AgScSe2O8 (space group C2/m), conduction electrons / r²SCAN with spin–orbit coupling / Seebeck coefficient at 600 K (doping 1e+18 per cm³) -583 μV/K / Seebeck coefficient at 600 K (doping 1e+19 per cm³) -388 μV/K / Seebeck coefficient at 600 K (doping 1e+20 per cm³) -214 μV/K / Seebeck coefficient at 600 K (doping 1e+21 per cm³) -84 μV/K
V2AlC MAX phase (space group P63/mmc), at 300 K / DFT (r2SCAN) / cubic forces at classical thermal displacements percent of harmonic 12 / four phonon percent of heat carrying phonons scattering 14 / tunnelling percent of conductivity 0.00
Sc3YS6 (space group P2_1/m), for T = 600 K / DFT (r2SCAN) / lattice thermal conductivity 1.8 W/(m K) / isotopically pure lattice thermal conductivity 1.8 W/(m K) / lattice thermal conductivity in 100 nm grains 1.6 W/(m K) / lattice thermal diffusivity 0.89 mm²/s / isochoric heat capacity 1.98 MJ/(m³ K) / heat capacity weighted anharmonic linewidth percent of frequency 3.7
Bi2GaHf6 (space group P-62m) / PBEsol with spin–orbit coupling / plasma energy 1.9 eV / root mean square Fermi speed 0.32 ×10⁶ m/s / coupling weighted logarithmic mean phonon energy 11 meV / coupling weighted root mean square phonon energy 14 meV / lambda times mean square phonon energy 30 meV² / phonon energy below which half of lambda lies 13 meV
CuAg2AsS4 (space group I-4) / DFT (r2SCAN) / highest polar longitudinal frequency 363 cm-1
palladium thiophosphate (space group P-3m1) / r²SCAN and r²SCAN+rVV10 / static dielectric constant 7.3
CsCl-type CoTi, Ti 2p core level, reference: titanium, in space group 194 / DFT (r2SCAN) / binding energy from the Fermi level 453.57 eV / binding energy shift -0.23 eV / initial state part of the shift 0.27 eV / screening part of the shift -0.50 eV
BaCa4Te5 (space group C2/m), holes / HSE06 with spin–orbit coupling / Seebeck coefficient at 900 K (doping 1e+18 per cm³) 596 μV/K / Seebeck coefficient at 900 K (doping 1e+19 per cm³) 399 μV/K / Seebeck coefficient at 900 K (doping 1e+20 per cm³) 209 μV/K / Seebeck coefficient at 900 K (doping 1e+21 per cm³) 65 μV/K
Hg2Mg3Se5 (space group I-4m2) / r²SCAN+rVV10 and r²SCAN / strongest Raman line 72 cm-1 / strongest Raman line percent of area 27 / strongest Raman line efficiency 480 ×10⁻⁹ per cm per sr / total Raman efficiency 1800 ×10⁻⁹ per cm per sr / mean electronic permittivity 6.31
GaAuO2 (space group P6_3/mmc) / DFT (r2SCAN) / mean phonon frequency (Au) 105 cm-1 / mean phonon frequency (Ga) 232 cm-1 / mean phonon frequency (O) 475 cm-1
2H-WSe2 (space group P63/mmc) / r²SCAN+rVV10 / mean on site force constant (W) 370 N/m / mean on site force constant (Se) 206 N/m
cubic disilver oxide (space group Pn-3m) / DFT (r2SCAN) / strongest Raman line 436 cm-1
orthorhombic gallium sesquiselenide, for T = 600 K / r²SCAN+rVV10 / lattice thermal conductivity within one 100 nm grain (a) 3.9 W/(m K) / lattice thermal conductivity within one 100 nm grain (b) 1.8 W/(m K) / lattice thermal conductivity within one 100 nm grain (c) 1.6 W/(m K)
D019 Rh3Mo / DFT (r2SCAN) / highest phonon frequency 253 cm-1 / mean phonon frequency 181 cm-1 / Debye temperature of the mean phonon frequency 347 K / widest phonon gap 0 cm-1 / zero point energy 33.6 meV/atom / isochoric specific heat at 298 K 0.231 J/(g K)
chromium monogermanide (space group P2_13) / DFT (r2SCAN) (remark: without LO-TO splitting) / highest zone-center phonon frequency 289 cm-1
WSeS (space group P-3m1), holes / HSE06 with spin–orbit coupling / Seebeck coefficient at 300 K (doping 1e+18 per cm³) 466 μV/K / Seebeck coefficient at 300 K (doping 1e+19 per cm³) 268 μV/K / Seebeck coefficient at 300 K (doping 1e+20 per cm³) 86 μV/K / Seebeck coefficient at 300 K (doping 1e+21 per cm³) 23 μV/K
orthorhombic perovskite potassium metaniobate, conduction electrons / HSE06 with spin–orbit coupling / Seebeck coefficient at 600 K (doping 1e+18 per cm³) -551 μV/K / Seebeck coefficient at 600 K (doping 1e+19 per cm³) -356 μV/K / Seebeck coefficient at 600 K (doping 1e+20 per cm³) -191 μV/K / Seebeck coefficient at 600 K (doping 1e+21 per cm³) -107 μV/K
beta-Gd2B4O9 / DFT (r2SCAN) / rms displacement along one axis at 0 K (Gd) 0.030 Å / rms displacement along one axis at 0 K (B) 0.049 Å / rms displacement along one axis at 0 K (O) 0.051 Å
ZrPO4F (space group C2/c) / DFT (r2SCAN) / electronic permittivity 2.94 / ionic permittivity 6.65 / refractive index 1.71 / birefringence 0.114 / reflectance below the gap 0.069 / electronic polarisability 9.09 Å³ per formula unit
NbAu2 (space group P6/mmm) / PBEsol with spin–orbit coupling / plasma energy (a) 3.0 eV / plasma energy (c) 6.9 eV
Sr5As3O12Cl (space group P6_3/m) / DFT (r2SCAN) / strongest infrared line 811 cm-1 / strongest infrared line's intensity 2968 km/mol / total infrared intensity 9652 km/mol / highest polar longitudinal frequency 876 cm-1
strontium hydride bromide (space group P4/nmm), for T = 300 K / DFT (r2SCAN) / frequency below which heat is carried in 100 nm grains (50%) 81 cm-1 / frequency below which heat is carried in 100 nm grains (90%) 115 cm-1
FeBiLaCaO6 (space group Pc), for T = 300 K / r²SCAN+U / lattice thermal conductivity (a) 1.9 W/(m K) / lattice thermal conductivity (b) 1.7 W/(m K) / lattice thermal conductivity (c) 1.9 W/(m K)
TiTe4 (space group P4/mcc) / DFT (r2SCAN) / phonon energy below which half of the resistivity at 77 K lies 8.6 meV